First-principles data

At the r²SCAN with spin–orbit coupling level, positive charge carriers (holes) in Sr2AuSb [Fm-3m] (remark: The undoped crystal's own electrons and holes change the coefficient by 10 μV/K or more up to 10¹⁸ per cm³ at 600 K and up to 10¹⁹ at 900 K, and the second set's often at heavier doping and lower temperature too. Those values hang on the gap, and on giving electrons and holes the same relaxation time. r2SCAN usually makes a gap too narrow. HSE06 gives these bands a gap of 0.70 eV) shows a thermoelectric power at 300 K and a carrier density of 1e+18 cm⁻³ of 466 μV/K, a thermoelectric power at 300 K and a carrier density of 1e+19 cm⁻³ of 271 μV/K, a thermoelectric power at 300 K and a carrier density of 1e+20 cm⁻³ of 110 μV/K and a thermoelectric power at 300 K and a carrier density of 1e+21 cm⁻³ of 51 μV/K.